First-principles data

1. LiAlSe2 in Pna21: DFT-r2SCAN (remark: without LO-TO splitting) top zone-centre optical mode 388 cm⁻¹
2. ScFe2Si2 in Pbcm: DFT-r2SCAN (remark: without LO-TO splitting) top zone-centre optical mode 494 cm⁻¹
3. BaPtSn3 in I4mm: DFT-r2SCAN (remark: without LO-TO splitting) top zone-centre optical mode 168 cm⁻¹
4. TlCu(SeO4)(OH) in P21/m: DFT-r2SCAN (remark: without LO-TO splitting) top zone-centre optical mode 3659 cm⁻¹
5. Rb2Nb6VCl18 in R-3: r2SCAN+U (remark: without LO-TO splitting) top zone-centre optical mode 369 cm⁻¹
6. K2Zr(BO3)2 in R-3m: DFT-r2SCAN (remark: without LO-TO splitting) top zone-centre optical mode 1217 cm⁻¹
7. Bi2FeCrO6 in R3: r2SCAN+U (remark: without LO-TO splitting) top zone-centre optical mode 674 cm⁻¹
8. ZnBeSe2 in Pna21: DFT-r2SCAN (remark: without LO-TO splitting) top zone-centre optical mode 511 cm⁻¹